When a short-circuited W(110)/Hf₀.₅Zr₀.₅O₂(001)/W(110) capacitor with a polar Pca2_1 film (thickness: 8 cation planes, alloy: ordered, electrodes: bcc W strained to the film, model: abrupt, single-domain, P reference: cubic fluorite, top interface: 1/2 added N per outermost cation) is calculated with TASK on r2SCAN+rVV10 geometries (remark: not checked against measurements), the Φ_Bn(P↑) − Φ_Bn(P↓), averaged over both interfaces is -0.16 eV.

When a shorted capacitor of wurtzite Al0.67Sc0.33N (0001) between Ti-ended TiN(111) electrodes (8 cation planes thick, ordered alloy with zigzag chains of the rarer cation, rock-salt TiN strained to fit the film, abrupt single-domain model, with 1 N added for each outermost cation at its top interface) is calculated with PBEsol on r2SCAN+rVV10 geometries (remark: not checked against measurements; the electrode is strained by up to 5.6%; an electrode reconstructed), the Φ_Bn(P↑) − Φ_Bn(P↓), averaged over both interfaces is -0.45 eV and the E_up − E_down per unit area is -3.13 J/m^2.

We ran r2SCAN+rVV10 on a shorted capacitor of tetragonal (P4mm) PbTiO3 (001) between Rh-ended RhAl(001) electrodes (16 cation planes thick, ending in TiO2 below and PbO above, CsCl-type RhAl strained to fit the film, abrupt single-domain model) (remark: not checked against measurements; the electrode is strained by up to 7.8%; carriers spilled into the film in r2SCAN+rVV10, so barriers and fields reflect a pinned band edge, not the interface) and found that its Φ_Bn(P↑) − Φ_Bn(P↓), averaged over both interfaces is 0.61 eV and its top-electrode voltage that equalises the energies of the two polarisation states (to first order) is 0.47 V.

We ran PBEsol on r2SCAN+rVV10 geometries on a tetragonal PbTiO₃(001) thin film (space group P4mm) with platinum (001) top and bottom electrodes shorted together (17 cation planes thick, ending in PbO, fcc Pt strained to fit the film, abrupt single-domain model, with Sr in place of all the outermost cations at its top interface) (remark: not checked against measurements; carriers spilled into the film in r2SCAN+rVV10, so barriers and fields reflect a pinned band edge, not the interface) and found that its Φ_Bn(P↑) − Φ_Bn(P↓), averaged over both interfaces is -0.70 eV.

When a w-Al₀.₆₇Sc₀.₃₃N(0001) capacitor (Pt(111) electrodes, shorted, V = 0) (8 cation planes thick, ordered alloy with zigzag chains of the rarer cation, fcc Pt strained to fit the film, abrupt single-domain model, with 1/3 N removed for each outermost cation at its top interface) is calculated with RPBE on r2SCAN+rVV10 geometries (remark: not checked against measurements; a band edge may be pinned at the Fermi level), the Φ_Bn(P↑) − Φ_Bn(P↓), averaged over both interfaces is -0.90 eV.

We ran TASK on r2SCAN+rVV10 geometries on a short-circuited Mo(110)/Hf₀.₅Zr₀.₅O₂(001)/Mo(110) capacitor with a polar Pca2_1 film (8 cation planes thick, ordered alloy, bcc Mo strained to fit the film, abrupt single-domain model, polarization counted from cubic fluorite, with W in place of all the outermost cations and 1 O added for each outermost cation at its top interface) (remark: not checked against measurements) and found that its Φ_Bn(P↑) − Φ_Bn(P↓), averaged over both interfaces is -0.33 eV.

We ran PBEsol on r2SCAN+rVV10 geometries on a shorted metal-ferroelectric-metal structure of Pca2_1 Hf₀.₅Zr₀.₅O₂(001) with Ti-terminated TiN(111) as top and bottom electrodes (8 cation planes thick, ordered alloy, rock-salt TiN strained to fit the film, abrupt single-domain model, polarization counted from cubic fluorite, with 1 O added for each outermost cation at its top interface) (remark: not checked against measurements; a band edge is near the Fermi level in r2SCAN+rVV10, so carriers may spill into the film) and found that its Φ_Bn(P↑) − Φ_Bn(P↓), averaged over both interfaces is -0.33 eV.

When a shorted capacitor of wurtzite Al0.67Sc0.33N (0001) on Ti-ended TiN(111) and under Ru(0001) (8 cation planes thick, ordered alloy with zigzag chains of the rarer cation, rock-salt TiN and hcp Ru strained to fit the film, abrupt single-domain model) is calculated with LDA on r2SCAN+rVV10 geometries (remark: not checked against measurements; the bottom electrode is strained by up to 5.6%), the Φ_Bn(P↑) − Φ_Bn(P↓), averaged over both interfaces is -0.42 eV and the E_up − E_down per unit area is -1.53 J/m^2.

When a shorted capacitor of polar (Pca21) Hf0.5Zr0.5O2 (001) on W(110) and under Mo(110) (8 cation planes thick, ordered alloy, bcc W and bcc Mo strained to fit the film, abrupt single-domain model, polarization counted from cubic fluorite) is calculated with LDA on r2SCAN+rVV10 geometries (remark: not checked against measurements; sensitive to the k-mesh), the Φ_Bn(P↑) − Φ_Bn(P↓), averaged over both interfaces is -0.26 eV.

When a shorted capacitor of polar (Pca21) Hf0.5Zr0.5O2 (111) between Ru(0001) electrodes (6 cation planes thick, ordered alloy, hcp Ru strained to fit the film, abrupt single-domain model, polarization counted from cubic fluorite, with Y in place of all the outermost cations and 1/2 O removed for each outermost cation at its top interface) is calculated with RPBE on r2SCAN+rVV10 geometries (remark: not checked against measurements), the Φ_Bn(P↑) − Φ_Bn(P↓), averaged over both interfaces is -0.32 eV and the E_up − E_down per unit area is -0.14 J/m^2.

We ran LDA on r2SCAN+rVV10 geometries on a shorted BaTiO₃ FeCAP (P4mm phase, (001) orientation) with SrO-terminated SrRuO₃(001) on both sides (17 cation planes thick, ending in TiO2, cubic perovskite SrRuO3 strained to fit the film, abrupt single-domain model, with Zr in place of all the outermost cations at its top interface) (remark: not checked against measurements; a band edge is near the Fermi level in r2SCAN+rVV10, so carriers may spill into the film) and found that its Φ_Bn(P↑) − Φ_Bn(P↓), averaged over both interfaces is 0.29 eV.

We ran LDA on r2SCAN+rVV10 geometries on a shorted capacitor of tetragonal (P4mm) PbTiO3 (001) between SrO-ended SrRuO3(001) electrodes (17 cation planes thick, ending in TiO2, cubic perovskite SrRuO3 strained to fit the film, abrupt single-domain model, with Hf in place of all the outermost cations at its top interface) (remark: not checked against measurements; sensitive to spin; a band edge is near the Fermi level in r2SCAN+rVV10, so carriers may spill into the film; carriers spilled into the film in r2SCAN+rVV10, so barriers and fields reflect a pinned band edge, not the interface) and found that its Φ_Bn(P↑) − Φ_Bn(P↓), averaged over both interfaces is 0.37 eV.